DFT results

SrUF6 (space group P42/m) / r2SCAN+rVV10 / E_form -4.14 eV atom⁻¹
PtOF2 (space group Cmc21) / r2SCAN+D4 / E_form -1.14 eV atom⁻¹
chromium trihydride (space group R-3c) / r2SCAN / E_form 0.09 eV atom⁻¹
Cs3ScO3 (space group C2/m) / r2SCAN / E_form -2.18 eV atom⁻¹
Li2CaBeN2 (space group P21) / r2SCAN / E_form -0.78 eV atom⁻¹
BaAgAs (space group P-6m2) / HSE06 / E_form -0.89 eV atom⁻¹
K8Cu3O8 (space group P-1) / r2SCAN / E_form -1.18 eV atom⁻¹
LaFe2P2 (space group I4/mmm) / r2SCAN / E_form -0.92 eV atom⁻¹
NaOH·H2O (space group P21) / HSE06+D3 / E_form -1.27 eV atom⁻¹; vs measured: NaOH(H2O) (Pbca): formation enthalpy = -732.7 kJ/mol (298 K)
cobalt antimony sulfide (space group Pca21) / r2SCAN+rVV10 / E_form -0.38 eV atom⁻¹
HfO2 (space group I4/mmm) / r2SCAN / E_form -3.58 eV atom⁻¹; vs measured: HfO2 (monoclinic, P21/c): formation enthalpy = -1113 kJ/mol, or -3.8457 eV/atom (298 K)
Rb7Ni2F11 (space group I4/mmm) / r2SCAN+U / E_form -2.77 eV atom⁻¹
rock-salt tin arsenide / r2SCAN+rVV10 / E_form -0.09 eV atom⁻¹
NaYCl4 (space group P2/c) / r2SCAN0 / E_form -2.51 eV atom⁻¹
ThOI (space group R-3m) / r2SCAN+rVV10 / E_form -2.74 eV atom⁻¹
CsBiCoO4 (space group P1) / r2SCAN+U / E_form -1.18 eV atom⁻¹
Y3Au2 (space group P4/mbm) / PBE / E_form -0.73 eV atom⁻¹
LuAgOTe (space group P4/nmm) / r2SCAN+rVV10 / E_form -1.98 eV atom⁻¹
Nb2Co7 (space group Fmmm) / r2SCAN / E_form -0.05 eV atom⁻¹
Li2SrTiO4 (space group P3121) / HSE06 / E_form -2.80 eV atom⁻¹
LiFeV2O7 (space group C2) / r2SCAN+U / E_form -2.23 eV atom⁻¹
Cs3Sn2I2Cl5 (space group I4/mmm) / HSE06 / E_form -1.49 eV atom⁻¹
LaEuO2Se (space group I4mm) / r2SCAN / E_form -3.06 eV atom⁻¹
BaMnBiF (space group P4/nmm) / r2SCAN / E_form -1.96 eV atom⁻¹